Task: estimate the r2SCAN result for CaIrGa<sub>3</sub> in I4mm, no. 107.
Answer: electronic density of states near the Fermi level (within about 0.2 eV) 0.449 states/eV per atom

Task: estimate the HSE06 result for a (010) film of Ag2Cu2TeO6 (about 9 Å thick (on the ordered crystal's own axes), with Co for the outermost Cu).
Answer: maximum spin magnetic moment on a single atom 2.559 μ_B

Q: What does r2SCAN give for the (110) surface of Ta4W5Mo in P4/mmm (9.0 Å film)?
A: The E<sub>vac</sub> − E<sub>F</sub> is 4.74 eV.

Q: What does HSE06 give for SrNiO<sub>3</sub> in P6<sub>3</sub>mc, no. 186?
A: The calculated band-gap energy is 3.18 eV.

Q: What does HSE06 give for RbTlS in R3m, no. 160?
A: The a is 4.371 Å and the c-axis lattice parameter is 19.11 Å.

Task: estimate the PBEsol result for Ta<sub>5</sub>Mo<sub>3</sub> in C2/m, no. 12.
Answer: wavenumber of the lowest-lying optical phonon at the Brillouin zone centre (negative if imaginary) 84.57 cm-1

Q: What does r2SCAN+D4 give for a neutral Ga vacancy (next to 4 As) in Ga4As3Sb in Pmm2 (32-atom cell, from the pure elements) (remark: doubtful: it includes the strain energy of another functional's geometry)?
A: The ΔE<sub>f</sub> is 3.65 eV.

Task: estimate the r2SCAN result for a neutral vacant Al site in CaCuZnAl in R3m, no. 160 (32-atom host supercell).
Answer: electronic density of states near the Fermi level (within about 0.4 eV) 0.416 states/eV per atom

Task: estimate the LDA result for RhIn4 in P4/mmm.
Answer: wavenumber of the lowest-lying optical phonon at the Brillouin zone centre (negative if imaginary) 51.54 cm-1

Task: estimate the r2SCAN+D3(BJ) result for a two-dimensional (2D) nanosheet of Hf<sub>2</sub>ZrSn<sub>2</sub>S<sub>10</sub> in Cm, no. 8 (number of layers: 1).
Answer: mean NN distance 2.534 Å, height difference Δz between the highest and lowest atoms 3.124 Å, a 3.647 Å and cell parameter along the b axis 31.87 Å

Task: estimate the HSE06 result for a substitutional As impurity at the N site (site 2 of 3) in alpha-P<sub>3</sub>N<sub>5</sub> in C2/c, no. 15 (site fraction 1/20).
Answer: a 8.233 Å, cell parameter along the b axis 5.841 Å, c-axis lattice parameter 9.246 Å, mean distance between the dopant and its 3 nearest neighbours 2.218 Å and lattice volume change on a per-atom basis 2.344 %

Q: What does HSE06 give for Al<sub>2</sub>TeSe<sub>4</sub> in I4/m, no. 87?
A: The calculated band-gap energy is 2.30 eV.

Task: estimate the rMS-RPBEl result for the (110) surface of CrMn<sub>2</sub>Ni in Fm-3m, no. 225 (thickness t = 8.0 Å) (remark: doubtful).
Answer: magnetic moment per atom 1.17 Bohr magnetons per atom

Q: What does r2SCAN give for Rh<sub>2</sub>Pt<sub>7</sub> in P-31m, no. 162?
A: The average volume per atom is 14.9 Å³ per atom.

Task: estimate the vdW-DF result for V<sub>4</sub>Mo<sub>2</sub>MnFe in Pmm2, no. 25.
Answer: calculated band-gap energy 0.00 eV

Task: estimate the HSE06 result for the (11-20) surface of PtAgBi<sub>6</sub> in R-3, no. 148 (thickness t = 10.5 Å).
Answer: calculated band-gap energy 0.00 eV

Task: estimate the r2SCAN+D4 result for the (11-20) surface of ordered BaS<sub>0.25</sub>Se<sub>0.75</sub> in R-3m, no. 166 (thickness t = 4.6 Å).
Answer: electron affinity (EA) 1.34 eV

Q: What does r2SCAN give for a substitutional Al impurity at the Cr site in CrIr<sub>3</sub> in Pm-3m, no. 221 (site fraction 1/8)?
A: The electronic density of states near the Fermi level (within about 0.4 eV) is 0.706 states/eV per atom, the spin polarisation of the electronic states near the Fermi level is 28.24 %, the total spin moment per cell is 8.933 μ_B and the maximum spin magnetic moment on a single atom is 2.462 μ_B.

Q: What does PBEsol give for the (10-11) surface of W4Ni9 in R-3m (7.9 Å film)?
A: The electronic density of states near the Fermi level (within about 0.2 eV) is 1.210 states/eV per atom.

Task: estimate the optB88-vdW result for a substitutional Fe impurity at the Pt site in Ir<sub>3</sub>Pt in P4/mmm, no. 123 (site fraction 1/8) (remark: doubtful: it includes the strain energy of another functional's geometry).
Answer: energy of substitution -0.47 eV

Q: What does HSE06 give for the (100) surface of Mn<sub>2</sub>CoNi in I-4m2, no. 119 (thickness t = 3.5 Å)?
A: The electronic density of states near the Fermi level (within about 0.2 eV) is 0.247 states/eV per atom, the spin polarisation of the electronic states near the Fermi level is -11.60 % and the maximum spin magnetic moment on a single atom is 4.233 μ_B.

Task: estimate the r2SCAN result for a substitutional vanadium impurity at the Mo site in A15 Mo<sub>3</sub>Pt in Pm-3n, no. 223 (site fraction 1/24).
Answer: energy of substitution -0.53 eV

Q: What does PET-MAD-S 1.6 (machine-learned potential) give for a neutral vacant Al site (next to 9 Al and 3 Cu) in MoCuAl<sub>10</sub> in P-1, no. 2 (pure-element reservoirs, 36-atom supercell)?
A: The ΔE<sub>f</sub> is 0.46 eV.

Q: What does HSE06 give for the (10-10) surface of SnTe<sub>2</sub> in P-3m1, no. 164 (thickness t = 11.1 Å)?
A: The calculated band-gap energy is 0.00 eV.

Q: What does SG4 give for Ta5W3 in R32?
A: The electronic density of states near the Fermi level (within about 0.4 eV) is 0.971 states/eV per atom and the alloy formation energy referenced to the Pm-3n phases of tantalum and tungsten is 16.08 meV/atom.

Task: estimate the PET-OMat-S (machine-learned potential) result for Ti<sub>3</sub>MoC<sub>4</sub> in C2/m, no. 12.
Answer: average volume per atom 10.2 Å³ per atom

Q: What does HSE06 give for Ca<sub>3</sub>YAl<sub>8</sub> in P3m1, no. 156?
A: The electronic density of states near the Fermi level (within about 0.4 eV) is 0.437 states/eV per atom.

Q: What does HSE06 give for ordered Ta<sub>1.5</sub>Nb<sub>1.5</sub>Mo in R-3m, no. 166?
A: The average volume per atom is 17.2 Å³ per atom.

Q: What does HISS give for the (11-20) surface of Nb<sub>4</sub>Rh in R-3m, no. 166 (thickness t = 9.1 Å) (remark: doubtful: it includes the strain energy of another functional's geometry)?
A: The surface energy per unit area is 2.55 J m⁻².

Q: What does HSE06+D3 give for a two-dimensional (2D) nanosheet of orthorhombic SiAs<sub>2</sub> in Pbam, no. 55 (number of layers: 1)?
A: The mean NN distance is 2.375 Å, the height difference Δz between the highest and lowest atoms is 5.942 Å, the a is 3.629 Å and the cell parameter along the b axis is 10.40 Å.

Task: estimate the HSE06 result for the (110) surface of HfMoSi<sub>4</sub> in P4/mmm, no. 123 (thickness t = 6.8 Å).
Answer: E<sub>vac</sub> − E<sub>F</sub> 4.14 eV

Q: What does r2SCAN+D4 give for CsAuTeSe<sub>2</sub> in C2/c, no. 15 (remark: doubtful: it includes the strain energy of another functional's geometry)?
A: The formation energy is -0.54 eV atom⁻¹.